Simulation summary

| Formula | Case | Functional | Remark | Result |
|---|---|---|---|---|
| Cl_O in amorphous In-Ga-Zn-O (In:Ga:Zn = 2:1:2) | O site originally coordinated by two Zn at 2.03 and 2.08 Å and two In at 2.11 and 2.25 Å | HISS | a learned potential made the glass; not checked against measurements; one site in one model; includes a lasting rearrangement of the glass | reaction energy ΔE for V_O (charge 0) + ½Cl₂ → filled site (charge +1) with EF at the conduction band minimum (negative if favourable) -2.91 eV; reaction energy ΔE for V_O (charge +2) + ½Cl₂ → filled site (charge +1) with EF at the conduction band minimum (negative if favourable) -2.54 eV |
| solid Al(C17H32N3)(Me)2 (C17H32N3 has SMILES CCN(CC)C(=NC1CCCCC1)[N-]C1CCCCC1) | C2/c molecular crystal with 2 formula units in the primitive unit cell | rev-vdW-DF2 | this method missed its lab check on differences between like compounds; probably too high, as the crystal has no thermal expansion or disorder | entropy change from crystal to vapour at 298 K and a pressure of 1 bar 244 J/(mol K) |
| Al on Zr's site in a stack of monoclinic ZrO2(010) between TiN(001) electrodes with 5.5 more O per nm² | 5.9 Å from the electrode's outer plane at interface 1, in the monoclinic ZrO2, at a site bonded to 7 O, 9.2×10¹³ per cm² | DFT-HSE06 | one site in one model | charge state q(EF = EF,electrode) -1 e; Bader electrons gained by the electrode from the defect -0.40; closest-neighbor bond length of the Al atom, to O 1.89 Å; net Bader charge of the Al atom 2.59 e |
| O dangling bond (backed by one Si) near the interface of SiO2 on Si0.5Ge0.5(001) strained to Si | in the amorphous SiO₂, 5.5 Å away from interface 1 | TASK | one site in one model; shallow levels aren't counted; a metastable neutral radical may be missing | q (E_VBM ≤ EF ≤ E_CBM, Si₀.₅Ge₀.₅) -1 e |
| bare Ru(0001) | reaction [C4H7O]* + Ru(EtCp)(dmpd) → dmpd* + [C4H7O]Ru(EtCp)* (Ru(EtCp)(dmpd) = (2,4-dimethylpentadienyl)(ethylcyclopentadienyl)ruthenium) at a full inhibitor layer of butanal (bound by butanal → C4H7O* + ½ H2; 3.8 per nm²), 1.57 nm² cell | r²SCAN+rVV10 | not checked against measurements; from a constrained structure, not a true saddle | transition-state level, with the zero of energy at the separated reactants 4.67 eV; reaction barrier from the adsorbed state 5.40 eV |
| a-Al₂O₃ with a surface OH coverage of 7.2 per nm² | reaction triazole → C2H2N3* + H* (by N-H scission; triazole = 1,2,4-triazole), 1.11 nm² surface unit cell | r²SCAN+rVV10 | one patch of a glass that a learned potential made; other bonds change too; the slab has a lower form | length of the H-O bond created by the reaction, measured in the product 0.98 Å; length of the N-Al bond created by the reaction, measured in the product 1.92 Å |
| monoclinic hafnium(IV) oxide | Moᵢ defect, charge -3, spin 1/2, about C1 symmetry, nucleus: Hf with 7 O at 2.04 to 2.25 Å, 4.4 Å from the atom with the most spin | DD-PBE0 on HSE06 geometries | this charge is never the stable one | net unpaired spin inside the atomic Voronoi polyhedron 0.008 electrons |
| gas-phase ligand exchange SiHCl3 + Al(N(CH3)2)3 → SiCl3N(CH3)2 + AlH(N(CH3)2)2 | - | transition-state theory with Eckart tunneling on PBE0-D3(BJ)//ωB97X-D3(BJ) | not checked against measurements; part of the path wasn't followed, so the barrier may be higher; a far lower saddle may exist | log10 k at 100 °C (high-pressure limit, k in cm³ molecule⁻¹ s⁻¹) -16.8; log10 k at 200 °C (high-pressure limit, k in cm³ molecule⁻¹ s⁻¹) -16.6; log10 k at 300 °C (high-pressure limit, k in cm³ molecule⁻¹ s⁻¹) -16.4; log10 k at 400 °C (high-pressure limit, k in cm³ molecule⁻¹ s⁻¹) -16.2 |
| a shorted capacitor of polar (Pca21) Hf0.5Zr0.5O2 (111) between Ru(0001) electrodes | 6 cation planes thick, ordered alloy, hcp Ru strained to fit the film, abrupt single-domain model, polarization counted from cubic fluorite, with Y in place of all the outermost cations and 1/2 O removed for each outermost cation at its top interface, at the top electrode | PBEsol with a finer k-mesh on r²SCAN+rVV10 geometries | the same calculation in r2SCAN+rVV10 missed its lab check; includes any change in the interface's bonding | electron barrier change ΔΦn upon polarization switching (away from the electrode minus toward it) 0.45 eV |
| an O vacancy with added N near the interface of amorphous Al2O3 on bixbyite In2O3(001) | 0.1 Å into the amorphous Al2O3 from interface 1 | DFT-HSE06 | one site in one model; a nearby site is lower; a lower state of another sort isn't counted; a lower structure may be missing; includes a wider rearrangement of the stack; not checked against measurements | E_bind of N (isolated-atom reference, positive = stable against loss of the atom), same charge +2 with and without the atom 3.45 eV |
| clean Si(001)-(2×1) with one As atom in the nearest equivalent top-layer site not bonded to the reaction site | reaction SiH2Cl2(g) → SiHCl2* + H* (dissociative adsorption) at the two atoms of one dimer (bare Si and bare Si), surface cell area 2.36 nm² | RPBE//r²SCAN+rVV10 | not checked against measurements | adsorption energy of the reactant before it reacts (negative values mean binding) 0.13 eV; reaction energy relative to the separated reactants -1.68 eV |
| [Cu(C₃H₂O₄)(OH)(H₂O)₂]⁻ in aqueous solution | square pyramidal, doublet, ligand bound by 2 carboxyl O; ligand, in any protonation state: malonate | B3LYP-D4/C-PCM with 12 explicit outer waters | - | average bond distance between Cu and the carboxyl O of the ligand 1.983 Å; mean Cu–O(hydroxido) bond length 1.924 Å; mean Cu–O(H2O) bond length 2.187 Å; number of hydrogen bonds donated to outer-sphere water molecules 5; number of solute–outer water hydrogen bonds with the solute as acceptor 8 |
| amorphous In-Ga-Zn-O (In:Ga:Zn = 1:1:4) | In atom (neighbours O at 2.04, 2.15, 2.16, 2.23 and 2.38 Å; nearest metal Zn at 3.08 Å; 2.85 Å from the defect) at interstitial H (charge +1; as a hydroxyl; nearest metals In at 2.5 Å, Zn at 2.5 Å, Zn at 2.5 Å, Zn at 2.7 Å and In at 2.8 Å) | LAK on r²SCAN geometries | such values missed their lab check, which had only other elements; a learned potential made the glass; includes a lasting rearrangement of the glass | ¹¹⁵In NMR quadrupolar coupling parameter C_Q 358 MHz; η (EFG) 0.48 |
| pristine RuAl (110) facet | surface Ru atom (bonded to 6 Al and 4 Ru, and to S and O of the adsorbate; 0.1 Å above the adsorbate-free surface's top heavy atom) beside reacted SOCl2 (split into OS (on Al and Ru) and 2 × Cl (on Al and Ru)), at a coverage of 1.00/nm² | r²SCAN ΔSCF on r²SCAN+rVV10 geometries | its lab check passed, but had no case like this; other products may be lower | Ru 3d5/2 CLS relative to the substrate component 0.39 eV; initial-state component of the Ru 3d5/2 binding energy shift with respect to the substrate line 0.41 eV; core-hole screening contribution to the Ru 3d5/2 BE shift relative to the substrate signal -0.02 eV |
| Si-H bond cleavage in Si(GeH₃)₂F-H (SiGe cluster model) by aqueous HF₂⁻ | 3 additional explicit water molecules, 1 M etchant, associative mechanism | ωB97M-V/SMD//B3LYP-D4 | this method missed its lab check; no saddle was found, so a constrained structure stands in for it | relative electronic energy of TS1 (Si–F formation and H transfer, separated reactants set to zero) -23.2 kJ mol⁻¹ |
| lone cobalt atom on a free-standing one-layer 1H-MoSe₂ membrane with one missing Se atom in the top face | relaxed adsorption geometry, approach from above, periodic sheet of 80 atoms | HSE06+rVV10 on r²SCAN+rVV10 geometries | - | energy of the highest occupied state referenced to the atom-side vacuum level -5.64 eV; lowest unoccupied level relative to vacuum on the atom side -4.12 eV |